First-principles data

## PdSnS4 (C2/m), Br substituting for S (next to 1 Pd and 2 Sn), 1 in 36
DFT (LDA) results
net spin magnetization integrated over the cell: 0.943 Bohr magnetons
largest local spin magnetic moment μ_spin: 0.280 Bohr magnetons

## Cd6S5Te (C2, monoclinic), (100) slab, film thickness 6.3 Å
Stillinger-Weber (force field) results
surface energy: 0.9 J m⁻²

## CaSnZnCdO4 (Pm, monoclinic)
r2SCAN+rVV10 results
remark: doubtful: it includes the strain energy of another functional's geometry
ΔEf: -1.8 eV atom⁻¹

## Li4AgCu (Amm2)
DFT (r2SCAN) results
remark: doubtful: the cell and its end members may not have kept one structure
enthalpy of mixing ΔH_mix from the Amm2 end members Ag5Cu and Li5Cu: -88.65 meV per atom

## Mn2ZnGa (Fm-3m, cubic), (110) slab, film thickness 6.2 Å
DFT (r2SCAN) results
electron work function: 4.5 eV

## Ca2Pt2Sn (Immm, orthorhombic), (100) slab, film thickness 6.7 Å
PET-MAD-S 1.6 (machine-learned potential) results
surface energy: 1.0 J m⁻²

## LiInI4O12 (P-1, triclinic), sheet, thickness of 2 layers
optB88-vdW results
ionization energy: 7.1 eV

## GaAl3BAs5 (R3m, rhombohedral), Zn_{Ga} defect, on 1 of 4 sublattice sites
DFT (LDA) results
remark: doubtful
net spin magnetization integrated over the cell: 0.000 Bohr magnetons
largest local spin magnetic moment μ_spin: 0.000 Bohr magnetons

## B2S2O9 (C2), sheet, 1 layer
HSE06+D3 results
E_vac − E_CBM: 1.5 eV

## LiCdInSe3 (Cm, monoclinic)
hybrid DFT (HSE06) results
calculated bandgap energy: 2.0 eV

## Ag3TeS3 (P21/m, monoclinic)
DFT (r2SCAN) results
mean density of states in a window of roughly ±0.4 eV centred on EF: 0.209 states/eV per atom

## GaAl7As4Sb4 (R3m), S substituting for Sb (site 2 of 4), 1 in 12
r2SCAN+SOC results
remark: doubtful: it includes the strain energy of another functional's geometry
substitution energy E_sub: 0.1 eV

## TiF3 (Pm-3m), Hf substituting for Ti, 1 in 8
MS1 results
mean density of states in a window of roughly ±0.4 eV centred on EF: 0.408 states/eV per atom
electron spin polarization in an energy window around EF: 100 %
net spin magnetization integrated over the cell: 8 Bohr magnetons
largest local spin magnetic moment μ_spin: 1.139 Bohr magnetons

## KInS (Cmcm, orthorhombic), (001) slab, film thickness 9.0 Å
hybrid DFT (HSE06) results
calculated bandgap energy: 1.6 eV

## TiWN (I41md)
DFT (LDA) results
mean density of states in a window of roughly ±0.2 eV centred on EF: 0.543 states/eV per atom

## Ca3LaTi4O12 (Pm, monoclinic), N_{O} defect (site 4 of 8), on 1 of 24 sublattice sites
r2SCAN+D3(BJ)-ATM results
substitution energy E_sub: 3.2 eV

## As3Se4 (R-3m, rhombohedral), sheet, thickness 1 layer
vdW-DF3-opt1 results
ΔEf: 0.0 eV atom⁻¹

## SnZnSeTe (P63mc, hexagonal), sheet, thickness of 2 layers
DFT (r2SCAN) results
remark: doubtful
E_vac − E_CBM: 5.6 eV

## Ti2MnFe (Fm-3m, cubic), (110) slab, film thickness 8.3 Å
BEEF-vdW results
remark: doubtful: it includes the strain energy of another functional's geometry
surface energy: 2.6 J m⁻²

## Zr2VAl3 (R-3m, rhombohedral), Si_{Al} defect, on 1 of 12 sublattice sites
DFT (r2SCAN) results
a-axis lattice constant: 5.297 Å
unit-cell edge length c: 12.91 Å
average distance from the dopant site to its 6 nearest neighbors: 2.612 Å
ΔV_atom/V_atom: -1.015 %

## Hg2Zn3Se5 (Cm), Cd substituting for Zn (site 1 of 3), 1 in 9
PET-OMat-S (machine-learned potential) results
substitution energy E_sub: 0.1 eV

## Ba2Nb5O9 (P4/mmm, tetragonal)
DFT (r2SCAN) results
mean density of states in a window of roughly ±0.4 eV centred on EF: 0.174 states/eV per atom

## Sr2Ag2In (P4/mbm, tetragonal), (101) slab, film thickness 9.4 Å
DFT-PBEsol results
electron work function: 2.7 eV

## Pd2Sn2Te5Se3 (P1, triclinic)
MS-B86bl results
mean density of states in a window of roughly ±0.4 eV centred on EF: 0.495 states/eV per atom

## Ba2CePtO6 (Fm-3m), neutral O vacancy, 40-atom cell, from the pure elements
DFT-PBEsol results
energy of formation: 3.1 eV

## Ti3MoCo2, (101) film, about 9 Å thick ({310} on the underlying cubic axes)
PBEsol+DMFT results
calculated bandgap energy: 0.0 eV

## Co6Cu (C2/m, monoclinic)
DFT-PBEsol results
ΔEf: 0.1 eV atom⁻¹

## BaCu2Al (P63/mmc, hexagonal)
r2SCAN+SOC results
atomic volume: 23 Å³ per atom

## SrY4Rh5 (P4/mmm), (110) surface, 9.6 Å film
hybrid DFT (HSE06) results
calculated bandgap energy: 0.0 eV

## Y2Fe3Si (P63/mmc)
DFT (r2SCAN) results
remark: doubtful
atomic volume: 17 Å³ per atom

## LaAuPH (P3m1, trigonal)
DFT-PBEsol results
Hill shear modulus: 53.93 GPa
Young's modulus (Voigt–Reuss–Hill average): 136.0 GPa
elastic modulus C11: 205.6 GPa
elastic modulus C12: 73.15 GPa
elastic modulus C13: 55.41 GPa
elastic modulus C33: 115.7 GPa

## CoWP2 (P63/mmc, hexagonal), Al_{Co} defect, on 1 of 8 sublattice sites
DFT (r2SCAN) results
substitution energy E_sub: 1.4 eV